Calculated properties

binary-encounter-Bethe (BEB) theory on Hartree-Fock orbitals with an ωB97M-V threshold gives gaseous RuO3F2 (name: difluorotrioxoruthenium) (remark: not checked against measurements; its ionization threshold is unsure; Hartree-Fock's electronic state may differ from DFT's; spin-contaminated) a total electron ionization (EI) cross-section maximum of 8.52 Å² and an electron kinetic energy at the ionisation cross-section peak (E_peak) of 119 eV.
r2SCAN meta-GGA predicts that a Zn atom (bonded to 4 O; 3.70 Å from the defect) at interstitial H (charge -1; as a hydroxyl; nearest metals Zn at 2.3 Å, Zn at 2.4 Å, Ga at 2.5 Å, Zn at 2.5 Å and Zn at 2.6 Å) in amorphous Ga-Zn oxide (Ga:Zn = 1:5) (remark: such values missed their lab check; a learned potential made the glass; it may ionize in a larger cell; metals trap two of the electrons, and in HSE06 such forms are almost never as stable as charge +1; includes a lasting rearrangement of the glass) has a C_Q(⁶⁷Zn) of -28.6 MHz and a quadrupolar asymmetry of 0.34.
r2SCAN+rVV10 gives SiO₂ (amorphous, OH-terminated, rearranged) with Cl substituted for OH at an areal density of 0.7 nm⁻² (1.45 nm² surface cell) (remark: one patch of a glass that a learned potential made) a no. of broken back bonds (whole cell) of 0.0.
PBE0-D3(BJ)/SMD//B3LYP-D4 gives OH⁻-mediated Si–O bond breaking with N(CH₃)₄⁺ participation in the SiO₂ model compound SiF₃-OSiH₃ in water (associative route in 1 M pre-associated etchant with 3 extra explicit solvent waters) (remark: this method missed its lab check; the change with temperature is unreliable) a decadic logarithm of the Eyring–Polanyi rate per bond in s⁻¹ at 80 °C with the pre-formed etchant complex at 1 mol dm⁻³ of 2.3.